{"formula": "Cs2Mg2(NH2)Cl5", "sg": "Amm2, orthorhombic", "xc": "r2SCAN+rVV10", "calculated band gap [eV]": 5.15}
{"formula": "ScRu4Ga4", "sg": "I4mm, tetragonal", "xc": "r²SCAN", "calculated band gap [eV]": 0.00}